DFT results

| formula | space group | case | functional | remark | result |
|---|---|---|---|---|---|
| surface reaction Me-amd(ads) + NH3(ads) → HMe-amd(ads) + NH2(ads) on Co(0001) | - | HMe-amd: N,N'-dimethylacetamidine, Me-amd: N,N'-dimethylacetamidinate | optB88-vdW//rev-vdW-DF2 | not checked against measurements | ΔEr (each adsorbed species calculated separately) 0.39 eV |
| CHCHCCCHCHCC(a) → CCHCCCHCHCC(a) + H(a) on the Rh(100) facet | - | - | rev-vdW-DF2 | - | dTS(C-H), breaking bond 1.59 angstrom; abs(ν_imag) at the TS, rigid slab 762 cm-1; net Bader charge of the adsorbate at the transition state -1.03 e; ΔE_ZPE‡ for the forward reaction -0.13 eV |
| strontium-doped Hf0.5Zr0.5O2 in the polar Pca2_1 phase, Sr on 6.25% of cation sites with compensating V_O on 3.12% of O sites | - | 0% biaxial strain relative to the polar phase's (111) plane, lowest-energy orientation for this phase, one Hf15Zr15Sr2O62 SQS cell | DFT (LDA) | not checked against measurements | ΔE relative to the polar Pca2_1 film 0.0 meV per formula unit |
| cubic yttria | Ia-3 | Al substituting for Y (Al_Y), charge +1, spin 1/2, on the Y site with 6 O at a mean 2.28 Å, about C1 symmetry, nucleus: Y with 6 O at 2.23 to 2.39 Å, 2.23 Å from the atom with the most spin | PBEsol on HSE06 geometries | the isotropic part lacks core polarization | ⁸⁹Y isotropic hyperfine coupling constant 7.34 MHz; A_dip(⁸⁹Y) (A∥ = A_iso + 2A_dip) 0.18 MHz |
| Ta(CH2)(CH3)2Cl2 + H2O abstraction channel of the gas-phase Ta(CH3)3Cl2 + OH reaction | - | - | ωB97M-V//ωB97X-D3(BJ) | this method missed its lab check on transition metals' reaction enthalpies | ΔHr(T = 298 K) -82.8 kJ mol⁻¹; Gibbs free energy change for the reaction at 100 °C and 1 bar -91.0 kJ mol⁻¹; Gibbs free energy change for the reaction at 200 °C and 1 bar -93.4 kJ mol⁻¹; Gibbs free energy change for the reaction at 300 °C and 1 bar -95.7 kJ mol⁻¹; Gibbs free energy change for the reaction at 400 °C and 1 bar -98.1 kJ mol⁻¹ |
| an α-In2Se3-type monolayer of AlInS2Se (S-Al-Se-In-S from the bottom) | - | the polar form is the one with its fourfold metal below, in a form with sixfold metals and the middle anion centred (AbCaB), on the polar form's lattice | DFT (LDA) | not checked against measurements | relative energy with respect to the polar structure -33.93 meV per 5-atom cell |
| amorphous Ga2O3 | - | O atom (bonded to 3 Ga at 1.87 to 2.02 Å), defect-free, quenched sample 5 | r²SCAN with semicore states | such values missed their lab check; a learned potential made the glass; the sign means little, as η is near 1 | NQCC C_Q for ¹⁷O -3.04 MHz |
| S-substituted 4H-SiC (P63mc, 6.25% of Si atoms replaced, dopant density 3.0×10²¹ cm⁻³) | - | ordered neutral k-site dopants, 4 C neighbors, undoped-host lattice (r2SCAN), site sym. m, w/o SOC | LAK on r²SCAN geometries | not checked against measurements | energy shift upon doping of the lowest component of the split valence band maximum -0.067 eV; VBM spectral weight (lowest split component) 43 %; shift caused by doping in the second lowest of the levels split from the top of the valence band 0.180 eV; spectral weight of the second-lowest VBM-derived level 37 % |